Calculated properties

Crystal & Case & Functional & Remark & Result \\
\hline
CH$_3$CH(CH)NC(CH$_3$)NCH(CH$_2$)CH$_3$/Co(0001) adsorption system & - & r2SCAN+rVV10//rev-vdW-DF2 & the same calculation in rev-vdW-DF2 missed its lab check; its magnetic state may differ from rev-vdW-DF2's & formation energy (against CH4(g), NH3(g) and H2(g)) 7.63 eV \\
aqueous-phase scission of the scandium–oxygen bond in Sc(OH)$_2$(H$_2$O)-OSc(OH)$_2$(H$_2$O) (a molecular model for Sc$_2$O$_3$) by the F⁻ ion & with 3 extra explicit water molecules and 1 M etchant, route where the new group first attaches to the metal & r2SCAN-D4/SMD//B3LYP-D4 & this method missed its lab check; the metal has fewer neighbors than in many solids, so may react far more easily than its film; the metal may hold too few waters; ωB97M-V's barriers on metals are below measured ones; forms with a further bridge, which can be much lower, were left out & Gibbs energy barrier at 25 °C (largest rise from the reactants or any minimum reached first) 39.5 kJ/mol; log10 of the Eyring rate per bond in s⁻¹ (25 °C, 1 mol/L of etchant) 5.9 \\